conversion of the ring substituent C(CH3)2 to C(CH2)(CH3) in adsorbed cyclo[C(C(CH3)2)CHCHC(CH2)CHCH], with release of H* onto Ru(0001) by rev-vdW-DF2 (remark: not checked against measurements) -> reaction energy (each species adsorbed separately) -0.49 eV
reaction MoH(EtCp)* → Mo(EtCp)* + H* on Mo(110) by RPBE//rev-vdW-DF2 (remark: this method puts whole depositions too far uphill) -> reaction energy (each species adsorbed separately) 0.07 eV
methylated amorphous SiO2 with 2.8 Si-CH3/nm² and 1.4 OH/nm² (model of SiOCH), reaction O-[C3H9Si]* + RuCp2 → O-Ru(C5H5)* + [C3H9Si]C5H5 (RuCp2 = bis(cyclopentadienyl)ruthenium) at a full inhibitor layer of (dimethylamino)trimethylsilane (bound by SiMe3(NMe2) + H* → SiC3H9* + C2H7N; 0.7 per nm²), surface cell area 1.45 nm² by optB88-vdW//r2SCAN+rVV10 (remark: not checked against measurements; one patch of a glass that a learned potential made; the slab may have a lower form) -> reaction energy (from the separated reactants to the adsorbed products) 2.18 eV, reaction energy (from the separated reactants to the separated products) 3.22 eV
surface reaction Mo(HBr)(NH2)Br2(ads) → Mo(NH2)Br2(ads) + HBr(ads) on Mo/N-terminated β-Mo2N(001) by r2SCAN+rVV10//rev-vdW-DF2 (remark: this method puts whole depositions too far uphill) -> reaction energy (each species adsorbed separately) -0.16 eV
H-covered Co(0001) (1 ML, fcc sites), reaction SiMe3(NMe2) → SiMe3* + NMe2* (with further changes of bonds; SiMe3(NMe2) = (dimethylamino)trimethylsilane), surface cell area 0.84 nm² by rev-vdW-DF2//r2SCAN+rVV10 (remark: not checked against measurements; a product has no bond to the surface, and might desorb; other bonds change too) -> reaction energy (from the separated reactants to the adsorbed products) 1.41 eV
the reaction CCHCH2CCCHC* → CHCCCH2CHC* + C* on Ir(111) by RPBE//rev-vdW-DF2 (remark: not checked against measurements) -> reaction energy (each species adsorbed separately) 0.13 eV
*AlFI → *AlI + *F on the Al/Rh-terminated RhAl(110) facet by rev-vdW-DF2 (remark: this method puts whole depositions too far uphill; a pose with a barely broken bond is lower) -> reaction energy (each species adsorbed separately) 0.77 eV
reaction CH2NH* → CHNH* + H* on Si-terminated ZrSi2(021) (axes c < a < b) by rev-vdW-DF2 (remark: not checked against measurements) -> reaction energy (each species adsorbed separately) -0.06 eV
NiAl(110) (clean surface), reaction MoCl5 → MoCl4* + Cl*, surface cell area 0.92 nm² by RPBE//r2SCAN+rVV10 (remark: not checked against measurements) -> reaction energy (from the separated reactants to the adsorbed products, with the surface annealed) -1.51 eV
reaction Rh(Cp)* → Rh* + (Cp)* on Rh(111) by RPBE//rev-vdW-DF2 (remark: this method puts whole depositions too far uphill) -> reaction energy (each species adsorbed separately) 0.69 eV
the reaction (CH3)3CN* → CH3C(CH2)(CH3)N* + H* on N-terminated ε-TaN(10-11) by rev-vdW-DF2 (remark: not checked against measurements) -> reaction energy (each species adsorbed separately) -0.48 eV
the reaction CH2NCH* → CH2N* + CH* on Ru/Si-terminated CsCl-type RuSi(110) by RPBE//rev-vdW-DF2 (remark: not checked against measurements) -> reaction energy (each species adsorbed separately) -0.15 eV
surface reaction CHCCH_ads → CHC_ads + CH_ads at the Ni/Si-terminated (111) surface of NiSi by rev-vdW-DF2 (remark: not checked against measurements) -> reaction energy (each species adsorbed separately) 0.71 eV
SiHCl(a) → SiCl(a) + H(a) step on the C49-TiSi2(021) slab terminated by Si (bulk cell with a < c < b) by RPBE//rev-vdW-DF2 (remark: not checked against measurements) -> reaction energy (each species adsorbed separately) -0.42 eV
TiN(100) (clean surface), reaction [Cl]* + Ru(EtCp)2 → EtCp* + [Cl]Ru(EtCp) (Ru(EtCp)2 = bis(ethylcyclopentadienyl)ruthenium) at a full inhibitor layer of chlorotrimethylsilane (bound by SiMe3Cl → SiC3H9* + Cl*; 2.2 per nm²), less one molecule per cell,, surface cell area 1.78 nm² by optB88-vdW//r2SCAN+rVV10 (remark: not checked against measurements) -> reaction energy (from the separated reactants to the separated products) 1.83 eV
Si(111) with one H bonded to every outermost Si atom, etch step (*Si)SiF3 → *SiF + SiF2(g) (SiF2 leaving), 1.15 nm² supercell by r2SCAN+rVV10 (remark: this method missed its lab check on desorption) -> reaction energy (to the separated products) 2.39 eV, desorption energy of the gaseous product 0.27 eV
amorphous Al2O3, reaction Al-O + H2O → Al-OH + H-O of one molecule with one Al-O bond, at one 1.95 Å bond picked as typical, with the attacked Al bonded to 5 O, and the leaving O to 3 Al at angles of 98° and 121° to the bond by PBE0-D3(BJ) on r2SCAN+rVV10 geometries (remark: the same calculation in r2SCAN+rVV10 missed its lab check on reaction energies; a learned potential made the glass; other bonds change too; the search is unsure in glasses with a metal; includes a lasting rearrangement of the glass) -> reaction energy (from the free gas and the empty glass, negative if favourable) 0.87 eV
*OCHC(O)O → *CHC(O)O + *O over Cu(111) by RPBE//rev-vdW-DF2 (remark: not checked against measurements) -> reaction energy (each species adsorbed separately) 1.55 eV
amorphous HfO2 with 6.7×10¹⁴ OH/cm², reaction O-H* + MoO2Cl2 → O-MoO2Cl* + HCl at a full inhibitor layer of acetylacetone (enol) (bound by Hacac + OH* → C5H7O2* + H2O; 3.3 per nm²), less one molecule per cell,, surface cell area 1.19 nm² by optB88-vdW//r2SCAN+rVV10 (remark: not checked against measurements; one patch of a glass that a learned potential made) -> reaction energy (from the separated reactants to the separated products) -0.31 eV
a-Si3N4 surface bearing 4.3 NH2 groups and 4.3 NH groups per nm², reaction Ru(tmm)(CO)3 → Ru(tmm)(CO)2* + CO (Ru(tmm)(CO)3 = tricarbonyl(trimethylenemethane)ruthenium) at a full inhibitor layer of HCOOH (bound by HCOOH + NH2* → CHO2* + NH3; 4.3 per nm²), surface cell area 1.16 nm² by rev-vdW-DF2//r2SCAN+rVV10 (remark: not checked against measurements; its edge-sharing tetrahedra may be unusually reactive; one patch of a glass that a learned potential made; the slab has a lower form) -> reaction energy (from the separated reactants to the adsorbed products) 0.69 eV, reaction energy (from the separated reactants to the separated products) 0.99 eV
InGaZnO4 (amorphous), reaction Zn-O + HF → Zn-F + H-O of one molecule with one Zn-O bond, mean value for 3 representative bonds by r2SCAN+rVV10 (remark: this method missed its lab check on reaction energies; a learned potential made the glass; the search is unsure in glasses with a metal; many such bonds gave no path; at some sites the attacked bond doesn't fully break; at some sites it includes a lasting rearrangement of the glass) -> reaction energy (from the free gas and the empty glass, negative if favourable) -0.23 eV